formula; space group; system; functional; specific surface energy [J/m2]
MnCoPdNi; Pmm2; (110) surface, 8.6 Å film; SevenNet-0 (machine-learned potential); 1.16